At the r²SCAN level, a (110) slab of cubic MgHfCuZn [No. 216] (film thickness 6.7 Å) shows a density of states within about 0.2 eV of the Fermi level of 0.708 states/eV per atom. At the GGA-PBEsol level, a (100) slab of tetragonal TiRhCu2 [No. 139] (film thickness 3.6 Å) shows a density of states within about 0.2 eV of the Fermi level of 0.858 states/eV per atom. At the LDA level, a (101) slab of tetragonal Sc3Ru2Au [No. 123] (film thickness 12.3 Å) shows a density of states within about 0.2 eV of the Fermi level of 0.560 states/eV per atom. According to HSE, a (100) film of CaAuZn3 (thickness ≈ 8 Å) (remark: doubtful) has a density of states within about 0.2 eV of the Fermi level of 0.373 states/eV per atom. According to GGA-PBEsol, a (010) slab of orthorhombic ZrMoN2 [No. 62] (film thickness 6.1 Å) has a density of states within about 0.2 eV of the Fermi level of 0.485 states/eV per atom. At the HISS level, a (110) film of Cr4Al (roughly 9 Å in thickness, corresponding to a {310} face of the cubic parent) shows a density of states within about 0.2 eV of the Fermi level of 0.266 states/eV per atom. According to r²SCAN, monoclinic AgZn4 [No. 12] has a density of states within about 0.2 eV of the Fermi level of 0.245 states/eV per atom. At the LDA level, the (010) surface of TiBi2 [Fddd] (10.1 Å film) shows a density of states within about 0.2 eV of the Fermi level of 0.808 states/eV per atom. At the LDA level, tetragonal VCo2Ga3 [No. 123] shows a density of states within about 0.2 eV of the Fermi level of 0.636 states/eV per atom. At the GGA-PBEsol level, a (10-10) slab of rhombohedral Y4Zn3Sn [No. 166] (film thickness 7.3 Å) shows a density of states within about 0.2 eV of the Fermi level of 0.934 states/eV per atom. According to GGA-PBEsol, a (111) film of Y2FeGa6 (about 15 Å thick (on the ordered crystal's own axes), with Al for the outermost Ga) has a density of states within about 0.2 eV of the Fermi level of 0.506 states/eV per atom, a spin polarisation near the Fermi level of -25.14 % and a largest spin moment on one atom of 1.777 μB. At the HSE level, a (100) slab of tetragonal Y4NbN5 [No. 79] (film thickness 11.2 Å) shows a density of states within about 0.2 eV of the Fermi level of 0.216 states/eV per atom. According to r²SCAN, a (11-20) slab of rhombohedral Mn2AuN [No. 166] (film thickness 7.2 Å) has a density of states within about 0.2 eV of the Fermi level of 0.516 states/eV per atom, a spin polarisation near the Fermi level of -18.78 % and a largest spin moment on one atom of 3.494 μB. According to r²SCAN+SOC, the (100) surface of Hf2IrSi2 [Immm] (3.8 Å film) has a density of states within about 0.2 eV of the Fermi level of 0.891 states/eV per atom. According to r²SCAN, cubic AuSb [No. 225] has a density of states within about 0.2 eV of the Fermi level of 0.463 states/eV per atom and a mean Fermi velocity of 13.20 10⁵ m/s. According to r²SCAN+SOC, a (11-20) slab of rhombohedral Y3C [No. 166] (film thickness 5.3 Å) has a density of states within about 0.2 eV of the Fermi level of 1.243 states/eV per atom. According to HSE, monoclinic Sr2N2Cl [No. 15] has a density of states within about 0.2 eV of the Fermi level of 0.145 states/eV per atom. According to rev-vdW-DF2, a sheet of Bi2Te3-type In2Te3 [No. 166] (3L) (remark: doubtful) has a density of states within about 0.2 eV of the Fermi level of 0.371 states/eV per atom. According to r²SCAN, a (001) slab of tetragonal Nb2VAu2 [No. 139] (film thickness 15.2 Å) has a density of states within about 0.2 eV of the Fermi level of 0.782 states/eV per atom. At the r²SCAN level, hexagonal Mg2Ga [No. 189] shows a density of states within about 0.2 eV of the Fermi level of 0.292 states/eV per atom. According to r²SCAN+SOC, the (100) surface of YTiIr2Al [I-4m2] (4.0 Å film) (remark: doubtful) has a density of states within about 0.2 eV of the Fermi level of 0.721 states/eV per atom. At the GAM level, a (100) slab of orthorhombic ZrNiGe [No. 62] (film thickness 9.8 Å) shows a density of states within about 0.2 eV of the Fermi level of 0.695 states/eV per atom. According to r²SCAN, a (110) film of MgTi2Mo (thickness: approx. 9 Å, indexing: ordered cell, substitution: Ca for outermost Mg) has a density of states within about 0.2 eV of the Fermi level of 1.171 states/eV per atom. At the HSE level, HfTa2Al2 [P4/mbm] shows a density of states within about 0.2 eV of the Fermi level of 0.378 states/eV per atom.